First-principles data

When the gas-phase dissociative ionization e⁻ + Ge(MeCp)2 → Ge(MeCp)⁺ + MeCp + 2 e⁻ is calculated with PBE0-D3(BJ)//ωB97X-D3(BJ) (remark: not checked against measurements), the thermodynamic energy threshold E_thr at 0 K is 7.58 eV.
We ran CCSD(T)//ωB97X-D3(BJ) on the gas-phase dissociative ionization e⁻ + MgCl(SMe) → MgCl + SMe⁺ (rearranged) + 2 e⁻ (remark: not checked against measurements) and found that its thermodynamic energy threshold E_thr at 0 K is 11.08 eV.
We ran B2GP-PLYP-D3(BJ)//ωB97X-D3(BJ) on the gas-phase dissociative ionization e⁻ + FeCpMe(CO)2 → FeCp(CO)2⁺ + CH3 + 2 e⁻ (remark: not checked against measurements) and found that its thermodynamic energy threshold E_thr at 0 K is 9.60 eV.
When the gas-phase dissociative ionization e⁻ + As(NH2)(OtBu)2 → As(NH2)(OtBu) + OtBu⁺ (rearranged) + 2 e⁻ is calculated with B2GP-PLYP-D3(BJ)//ωB97X-D3(BJ) (remark: not checked against measurements), the thermodynamic energy threshold E_thr at 0 K is 9.14 eV.
When the gas-phase dissociative ionization e⁻ + Ti(OMe)3(OSiMe3) → Ti(OMe)2(OSiMe3) + OCH3⁺ (rearranged) + 2 e⁻ is calculated with ωB97M-V//ωB97X-D3(BJ) (remark: not checked against measurements), the thermodynamic energy threshold E_thr at 0 K is 11.06 eV.
We ran CCSD(T)//ωB97X-D3(BJ) on the dissociative attachment of a free electron to NbCl4(NCO) (gas phase, products NbCl3(NCO)⁻ and Cl) (remark: not checked against measurements; a large triples correction) and found that its thermodynamic energy threshold E_thr at 0 K is 0.39 eV.
When the gas-phase ion-pair formation e⁻ + NiF(iPr-amd) → Ni(iPr-amd)⁺ + F⁻ + e⁻ (iPr-amd: N,N'-diisopropylacetamidinato) is calculated with ωB97M-V//ωB97X-D3(BJ) (remark: not checked against measurements), the thermodynamic energy threshold E_thr at 0 K is 7.98 eV.
When the gas-phase dissociative electron attachment e⁻ + MoCl5(NiPr2) → MoCl4(NiPr2)⁻ + Cl is calculated with B2GP-PLYP-D3(BJ)//ωB97X-D3(BJ) (remark: not checked against measurements), the thermodynamic energy threshold E_thr at 0 K is -2.26 eV.
We ran B2GP-PLYP-D3(BJ)//ωB97X-D3(BJ) on the gas-phase ion-pair formation e⁻ + CrCpF → CrF⁺ + Cp⁻ + e⁻ (remark: not checked against measurements) and found that its thermodynamic energy threshold E_thr at 0 K is 9.38 eV.
We ran CCSD(T)//ωB97X-D3(BJ) on the SiCl3⁺ + ZnCl + 2e⁻ fragmentation channel of gas-phase Zn(SiCl3)Cl under electron impact (remark: not checked against measurements) and found that its thermodynamic energy threshold E_thr at 0 K is 11.00 eV.
We ran B2GP-PLYP-D3(BJ)//ωB97X-D3(BJ) on the gas-phase dissociative ionization e⁻ + PMe2(NEtMe) → PMe(NEtMe) + CH3⁺ + 2 e⁻ (remark: not checked against measurements) and found that its thermodynamic energy threshold E_thr at 0 K is 12.63 eV.
When the gas-phase dissociative electron attachment e⁻ + TiCp(NMe2) → Ti(NMe2) + Cp⁻ is calculated with CCSD(T)//ωB97X-D3(BJ) (remark: not checked against measurements; a ground state's spin is unsure), the thermodynamic energy threshold E_thr at 0 K is 2.81 eV.
We ran B2GP-PLYP-D3(BJ)//ωB97X-D3(BJ) on the gas-phase dissociative ionization e⁻ + TeCl(NEt2) → Te(NEt2)⁺ + Cl + 2 e⁻ (remark: not checked against measurements; a ground state's spin is unsure) and found that its thermodynamic energy threshold E_thr at 0 K is 9.90 eV.
We ran ωB97M-V//ωB97X-D3(BJ) on the gas-phase dissociative ionization e⁻ + SbH2(OtBu) → SbH(OtBu) + H⁺ + 2 e⁻ (remark: not checked against measurements) and found that its thermodynamic energy threshold E_thr at 0 K is 16.14 eV.
When the gas-phase dissociative electron attachment e⁻ + Cu(acac)(PMe3) → Cu(acac)⁻ + PMe3 (acac: acetylacetonato) is calculated with B2GP-PLYP-D3(BJ)//ωB97X-D3(BJ) (remark: not checked against measurements), the thermodynamic energy threshold E_thr at 0 K is 1.68 eV.
We ran B2GP-PLYP-D3(BJ)//ωB97X-D3(BJ) on the gas-phase dissociative electron attachment e⁻ + Sb(OH)(OiPr)2 → Sb(OH)(OiPr) + OiPr⁻ (remark: not checked against measurements) and found that its thermodynamic energy threshold E_thr at 0 K is 1.66 eV.